According to ωB97M-V/SMD//B3LYP-D4, the aqueous oxidation of the Si-Si bond of SiF3-SiF3 (a cluster model of silicon) by peracetic acid (3 further explicit waters, etchant at 1 mol/L, multistep oxidation) (remark: this method missed its lab check) has a G_rel of the reactant complex (RC) at 25 °C, with the infinitely separated reactants set to zero of -2.8 kJ mol⁻¹, an activation free energy from the separated reactants to the first transition state (Si–O bond formation) at 25 °C of -1.2 kJ mol⁻¹, an IM1 Gibbs energy minus the sum of the isolated reactant Gibbs energies (bond unbroken, T = 25 °C) of -17.5 kJ mol⁻¹, a G(TS2) − ΣG(isolated reactants) for the Si–O bond-forming step at 25 °C of 0.2 kJ mol⁻¹, a ΔG of INT2 relative to the separated reactants (bond intact, 25 °C) of -10.9 kJ mol⁻¹ and a Gibbs energy of the third intermediate relative to the separated reactants (with the bond whole, 25 °C) of -7.0 kJ/mol.
According to ωB97M-V/C-PCM//B3LYP-D4, hydrated F⁻ cleaving the Si-Si bond of SiH3-SiH3, a cluster model of silicon (2 further explicit waters, etchant at 1 mol/L, associative path) (remark: this method missed its lab check) has a G_rel of the reactant complex (RC) at 25 °C, with the infinitely separated reactants set to zero of 32.1 kJ mol⁻¹, an activation free energy from the separated reactants to the first transition state (Si–F bond formation) at 25 °C of 39.8 kJ mol⁻¹, a relative free energy ΔG of the adduct IM1 at 25 °C (separated reactants taken as zero) of 34.9 kJ mol⁻¹, a G_rel of intermediate 2 after bond scission and attachment of a new group to the center (25 °C, reference: separated reactants) of 68.0 kJ mol⁻¹, a Gibbs free energy of intermediate 3 (bond cleaved, new group on the central atom) relative to the separated reactants at 25 °C of 56.8 kJ mol⁻¹ and a relative Gibbs energy of TS4 (hydrogen transfer, 25 °C, separated reactants taken as zero) of 57.5 kJ mol⁻¹.
According to PBE0-D3(BJ)/SMD//B3LYP-D4, the aqueous oxidation of the Ge-Ge bond of GeH2(OH)-GeH3 (a cluster model of germanium) by H2O2 with F⁻ (3 further explicit waters, etchant at 1 mol/L, its parts already together, one-step oxidation) (remark: this method missed its lab check) has a G_rel of the reactant complex (RC) at 25 °C, with the infinitely separated reactants set to zero of 7.2 kJ mol⁻¹, a transition-state Gibbs free energy relative to separated reactants, formation of 2 Ge-O bonds with Ge-Ge and O-O cleavage and H transfer at 25 °C of 116.7 kJ mol⁻¹ and a relative Gibbs energy of the post-reaction complex (25 °C, separated reactants as zero) of -339.8 kJ mol⁻¹.
At the ωB97M-V/SMD//B3LYP-D4 level, the aqueous HfF3-OHf(OH)3 + F⁻ reaction (Hf–O cleavage, HfO2 cluster model) (3 further explicit waters, etchant at 1 mol/L, a path on which the metal first binds the new group) (remark: this method missed its lab check; includes the metal's uptake of water; the metal may hold too few waters; forms with a further bridge, which can be much lower, were left out) shows a G_rel of the reactant complex (RC) at 25 °C, with the infinitely separated reactants set to zero of -97.1 kJ mol⁻¹, an activation free energy from the separated reactants to the first transition state (Hf–F bond formation) at 25 °C of -77.7 kJ mol⁻¹, a ΔG of the intermediate vs. separated reactants (bond intact, new ligand other than H2O on the metal, 25 °C) of -169.3 kJ mol⁻¹, a relative free energy of TS2 at 25 °C (Hf-O cleavage, separated reactants taken as zero) of -97.4 kJ mol⁻¹ and a relative Gibbs energy of the post-reaction complex (25 °C, separated reactants as zero) of -123.0 kJ mol⁻¹.
At the ωB97M-V/SMD//B3LYP-D4 level, the oxidation by aqueous H2O2 plus HCl of the Si-Si back bond of SiH(OH)-Si on an edge of an H-capped Si10 cluster ((100) model) (3 further explicit waters, etchant at 1 mol/L, its parts already together, multistep oxidation) (remark: this method missed its lab check) shows a G_rel of the reactant complex (RC) at 25 °C, with the infinitely separated reactants set to zero of 19.7 kJ mol⁻¹, a G(adduct intermediate) − G(separated reactants) at 25 °C of 46.5 kJ mol⁻¹, a TS2 free energy at 25 °C referenced to infinitely separated reactants (Si-O bond making, Si-Si and O-O bond breaking, 2 H transfers) of 101.5 kJ mol⁻¹ and a relative Gibbs energy of the post-reaction complex (25 °C, separated reactants as zero) of -494.2 kJ mol⁻¹.
According to DLPNO-CCSD(T)/CBS//B3LYP-D4 plus ωB97M-V/SMD solvation, the aqueous oxidation of the Si-Si bond of Si(SiH3)F2-SiH3 (a cluster model of silicon) by HO2⁻ (2 further explicit waters, etchant at 1 mol/L, multistep oxidation) (remark: this method missed its lab check) has a G_rel of the reactant complex (RC) at 25 °C, with the infinitely separated reactants set to zero of 28.5 kJ mol⁻¹, a G(adduct intermediate) − G(separated reactants) at 25 °C of -38.4 kJ mol⁻¹, a second transition-state free energy at 25 °C for silicon–oxygen bond formation with hydrogen transfer and cleavage of the Si–Si and O–O bonds, referenced to infinitely separated reactants of -22.5 kJ mol⁻¹ and a relative Gibbs energy of the post-reaction complex (25 °C, separated reactants as zero) of -598.3 kJ mol⁻¹.
According to ωB97M-V/C-PCM//B3LYP-D4, the Si-Si bond of the silicon native-oxide cluster model SiH(OSiH3)(SiH3)-SiH3 undergoing oxidation by H2O2 plus HCl in aqueous solution (3 further explicit waters, etchant at 1 mol/L, its parts already together, one-step oxidation) (remark: this method missed its lab check) has a G_rel of the reactant complex (RC) at 25 °C, with the infinitely separated reactants set to zero of 36.4 kJ mol⁻¹, a transition-state Gibbs free energy relative to separated reactants, formation of 2 Si-O bonds with Si-Si and O-O cleavage and 2 H transfers at 25 °C of 119.1 kJ mol⁻¹ and a relative Gibbs energy of the post-reaction complex (25 °C, separated reactants as zero) of -506.7 kJ mol⁻¹.
At the LC-ωPBE-D3(BJ)/SMD//B3LYP-D4 level, the aqueous cleavage of the Zn-Se bond of Zn(OH)(H2O)2-SeH (a cluster model of ZnSe) by H3PO4 (3 further explicit waters, etchant at 1 mol/L, a path on which the metal first binds the new group) (remark: this method missed its lab check; includes the metal's uptake of water; the metal may hold too few waters) shows a G_rel of the reactant complex (RC) at 25 °C, with the infinitely separated reactants set to zero of -39.3 kJ mol⁻¹, an activation free energy from the separated reactants to the first transition state (Zn–O bond formation) at 25 °C of -19.8 kJ mol⁻¹, a ΔG of the intermediate vs. separated reactants (bond intact, new ligand other than H2O on the metal, 25 °C) of -55.9 kJ mol⁻¹, a relative free energy of TS2 at 25 °C (Zn-Se cleavage, separated reactants taken as zero) of -0.9 kJ mol⁻¹ and a relative Gibbs energy of the post-reaction complex (25 °C, separated reactants as zero) of -15.7 kJ mol⁻¹.
At the ωB97M-V/C-PCM//B3LYP-D4 level, the aqueous cleavage of the Si-Ge bond of Si(GeH3)(OH)2-GeH3 (a cluster model of SiGe) by F⁻ (6 further explicit waters, etchant at 1 mol/L, associative path) (remark: this method missed its lab check) shows a G_rel of the reactant complex (RC) at 25 °C, with the infinitely separated reactants set to zero of 2.1 kJ mol⁻¹, an activation free energy from the separated reactants to the first transition state (Si–F bond formation) at 25 °C of 24.5 kJ mol⁻¹, a relative free energy ΔG of the adduct IM1 at 25 °C (separated reactants taken as zero) of 3.6 kJ mol⁻¹, a relative free energy of TS2 at 25 °C (Si-Ge cleavage, separated reactants taken as zero) of 15.0 kJ mol⁻¹, a G_rel of intermediate 2 after bond scission and attachment of a new group to the center (25 °C, reference: separated reactants) of -7.1 kJ mol⁻¹ and a free energy of the H-transfer transition state TS3 relative to the isolated reactants at 25 °C of -2.6 kJ mol⁻¹.
According to PBE0-D3(BJ)/SMD//B3LYP-D4, the aqueous cleavage of the Si-O bond of Si(OH)F2-OSiH3 (a cluster model of SiO2) by H3PO4 (no further explicit waters, etchant at 1 mol/L, associative path) (remark: this method missed its lab check) has a G_rel of the reactant complex (RC) at 25 °C, with the infinitely separated reactants set to zero of 11.7 kJ mol⁻¹, an activation free energy from the separated reactants to the first transition state (Si–O bond formation) at 25 °C of 30.3 kJ mol⁻¹, a relative free energy ΔG of the adduct IM1 at 25 °C (separated reactants taken as zero) of 24.3 kJ mol⁻¹, a relative Gibbs energy of TS2 (hydrogen transfer, 25 °C, separated reactants as zero) of 50.6 kJ mol⁻¹, a Gibbs free energy of the second intermediate (adduct) relative to the separated reactants at 25 °C of 49.8 kJ mol⁻¹ and a free energy at 25 °C of the third activated complex (cleavage of the Si-O bond) with the separated reactants taken as zero of 53.9 kJ mol⁻¹.
At the PBE0-D3(BJ)/SMD//B3LYP-D4 level, the SiH(SiH3)2-H + H2O2 reaction (aqueous Si-H oxidation, cluster model of Si) (no further explicit waters, etchant at 1 mol/L, one-step oxidation) (remark: this method missed its lab check) shows a G_rel of the reactant complex (RC) at 25 °C, with the infinitely separated reactants set to zero of 23.7 kJ mol⁻¹, a free-energy barrier from the separated reactants for formation of the Si–O and H–O bonds with cleavage of the Si–H and O–O bonds at 25 °C of 167.6 kJ mol⁻¹ and a relative Gibbs energy of the post-reaction complex (25 °C, separated reactants as zero) of -390.6 kJ mol⁻¹.
At the DLPNO-CCSD(T)/CBS//B3LYP-D4 plus ωB97M-V/SMD solvation level, the splitting of the silicon model compound SiH(SiH3)2-SiH3 at the Si-Si bond by HF in water (2 further explicit waters, etchant at 1 mol/L, direct path with no adduct) (remark: this method missed its lab check) shows a G_rel of the reactant complex (RC) at 25 °C, with the infinitely separated reactants set to zero of 34.7 kJ mol⁻¹, a G(TS) − G(separated reactants) at 25 °C for forming Si-F, breaking Si-Si and transferring 3 H of 154.6 kJ mol⁻¹ and a relative Gibbs energy of the post-reaction complex (25 °C, separated reactants as zero) of -28.9 kJ mol⁻¹.
According to r²SCAN-D4/SMD//B3LYP-D4, neutral Si–N bond hydrolysis in Si(CH3)2(NH2)–NHSiH3 (SiCN cluster model) in water (3 further explicit waters, in pure water, associative path) (remark: this method missed its lab check) has a G_rel of the reactant complex (RC) at 25 °C, with the infinitely separated reactants set to zero of 12.4 kJ mol⁻¹, a G(adduct intermediate) − G(separated reactants) at 25 °C of 4.6 kJ mol⁻¹, a G(TS2) − ΣG(isolated reactants) for Si–N bond breaking with 2 H transfers at 25 °C of 34.9 kJ mol⁻¹ and a relative Gibbs energy of the post-reaction complex (25 °C, separated reactants as zero) of -24.4 kJ mol⁻¹.
At the PBE0-D3(BJ)/SMD//B3LYP-D4 level, the Sc-O bond-breaking step in the wet etch of Sc(OH)2(H2O)-OSi(OH)3 (cluster model of Sc silicate) by aqueous HF with H3O⁺ (3 further explicit waters, etchant at 1 mol/L, its parts already together, a path on which the metal first binds the new group) (remark: this method missed its lab check; includes the metal's uptake of water; the metal may hold too few waters; forms with a further bridge, which can be much lower, were left out) shows a G_rel of the reactant complex (RC) at 25 °C, with the infinitely separated reactants set to zero of -113.3 kJ mol⁻¹, an activation free energy from the separated reactants to the first transition state (Sc–F bond formation) at 25 °C of -80.2 kJ mol⁻¹, a ΔG(INT1) at 25 °C relative to separated reactants (scissile bond intact, incoming non-water ligand coordinated to the metal) of -137.3 kJ mol⁻¹, a free energy of the second transition state (2 hydrogen transfers) with respect to the isolated reactants at 25 °C of -102.3 kJ mol⁻¹, a Gibbs free energy change at 25 °C from the separated reactants to the second intermediate, with the bond intact and a new non-water ligand on the metal center of -111.8 kJ mol⁻¹ and a free energy at 25 °C of the third activated complex (cleavage of the Sc-O bond) with the separated reactants taken as zero of -82.9 kJ mol⁻¹.
According to ωB97M-V/C-PCM//B3LYP-D4, the reaction of HF with TaO(OH)2–OTaO(OH)2 (model compound for Ta2O5) that cleaves the Ta–O linkage in aqueous solution (2 further explicit waters, etchant at 1 mol/L, a path on which the metal first binds the new group) (remark: this method missed its lab check; includes the metal's uptake of water; the metal may hold too few waters; forms with a further bridge, which can be much lower, were left out) has a G_rel of the reactant complex (RC) at 25 °C, with the infinitely separated reactants set to zero of -51.4 kJ mol⁻¹, a ΔG of the intermediate vs. separated reactants (bond intact, new ligand other than H2O on the metal, 25 °C) of -132.3 kJ mol⁻¹ and a relative Gibbs energy of the post-reaction complex (25 °C, separated reactants as zero) of -76.4 kJ mol⁻¹.
According to ωB97M-V/C-PCM//B3LYP-D4, the aqueous cleavage of the Nb-O bond of NbO(OH)2-ONbO(OH)2 (a cluster model of Nb2O5) by HF (3 further explicit waters, etchant at 1 mol/L, a path on which the metal first binds the new group) (remark: this method missed its lab check; includes the metal's uptake of water; the metal may hold too few waters; forms with a further bridge, which can be much lower, were left out) has a G_rel of the reactant complex (RC) at 25 °C, with the infinitely separated reactants set to zero of -47.2 kJ mol⁻¹, an activation free energy ΔG‡ from the isolated reactants to TS1 at 25 °C (H transfer with formation of the Nb-F bond) of -37.5 kJ mol⁻¹, a ΔG of the intermediate vs. separated reactants (bond intact, new ligand other than H2O on the metal, 25 °C) of -96.3 kJ mol⁻¹, a relative free energy of TS2 at 25 °C (Nb-O cleavage, separated reactants taken as zero) of -53.7 kJ mol⁻¹ and a relative Gibbs energy of the post-reaction complex (25 °C, separated reactants as zero) of -62.0 kJ mol⁻¹.